With r2SCAN, we obtain for a Ge_Al center in ordered In0.5Al0.5S (Ima2, No. 46) (1 out of 8) a substitution energy E_sub of 3.32 eV.

With HSE06, we obtain for a Ti_Hf center (6-fold site) in Hf2Ir (Fd-3m, No. 227) (1 out of 16) (remark: doubtful: it includes the strain energy of another functional's geometry) a substitution energy E_sub of -0.19 eV.

Calculations on Si substituting for B in CsB3H3 (Fm-3m) (1 in 24) with r2SCAN (remark: doubtful: the cell's symmetry or starting geometry may have kept it from a lower structure) yield a substitution energy E_sub of 3.81 eV.

With LDA, we obtain for a Co_Fe center in FeB (Cmcm, No. 63) (1 out of 12) (remark: doubtful: it includes the strain energy of another functional's geometry) a substitution energy E_sub of 0.22 eV.

With LDA, we obtain for a Hf_Zr center in Zr4RhCo (I422, No. 97) (1 out of 16) (remark: doubtful: it includes the strain energy of another functional's geometry) a substitution energy E_sub of -0.02 eV.

Calculations on a N_C center (next to 4 Ta and 2 W) in Ta5WC6 (C2/m, No. 12) (1 out of 18) with r2SCAN+SOC (remark: doubtful: it includes the strain energy of another functional's geometry) yield a substitution energy E_sub of -0.90 eV.

Calculations on As substituting for Al in MnAl (Pm-3m) (1 in 16) with HSE06 (remark: doubtful: it includes the strain energy of another functional's geometry) yield a substitution energy E_sub of 1.25 eV.

Calculations on a Hg_Al center in VAl12 (Im-3, No. 204) (1 out of 24) with PBEsol yield a substitution energy E_sub of 0.48 eV.